First-principles data

Crystal, Space group, Case, Functional, Remark, Result
dissociative electron attachment to gas-phase HfCl3(NCO) yielding Cl⁻ and HfCl2(NCO), -, -, PBE0-D3(BJ)//ωB97X-D3(BJ), not checked against measurements, thermochemical threshold energy at 0 K 1.71 eV
"TiO2 in the rutile structure with Ti partially replaced by Ga and V (1 and 1, respectively, in 8 formula units)", -, "stress-free P1 cell, most stable atomic arrangement found, axes from the ideal rutile unit cell (a ≤ b)", r²SCAN+rVV10, "not checked against measurements; the cell is polar, so this may be a frozen ferroelectric's response; undoped rutile TiO2 comes out much too soft; includes local shifts around the defects", ionic polarization from formal charges 13.6 μC/cm²
gas-phase dissociative ionization e⁻ + PhEt → CH2Ph + CH3⁺ + 2 e⁻, -, parent molecule: ethylbenzene, B2GP-PLYP-D3(BJ)//ωB97X-D3(BJ), this method's mean absolute error is over its lab check's limit; spin-contaminated, thermochemical threshold energy at 0 K 13.13 eV
2H-MoS2, P63/mmc, "vacancy of Mo, net spin 1 μB at charge -1 and 0 μB at charge -2", DD-r²SCAN, the spin is unsure; a lower electronic state was found; an unsure charge correction; such values missed their lab check, "relaxation energy (charge -1, from the geometry of charge -2) 0.09 eV; Huang Rhys factor (charge -1, from the geometry of charge -2) 5.0; effective phonon energy (charge -1, along the -1/-2 configuration coordinate) 19 meV; relaxation energy (charge -2, from the geometry of charge -1) 0.11 eV; Huang Rhys factor (charge -2, from the geometry of charge -1) 5.2; effective phonon energy (charge -2, along the -1/-2 configuration coordinate) 21 meV"